First-principles data

Crystal & Space group & System & Functional & Calculated band gap [eV] \\
\hline
CdPb4Te5 & C2/m, #12 & - & r2SCAN+SOC & 0.27 \\
Al4Cu3Ag2Ti & Cm, #8 & (010) face, 6.2 Å thick & r2SCAN meta-GGA & 0.00 \\
AlZn3Pt4 & Fmmm, #69 & - & r2SCAN+SOC & 0.00 \\
InSrClBr2 & P21/m, #11 & - & HSE06 hybrid DFT & 3.75 \\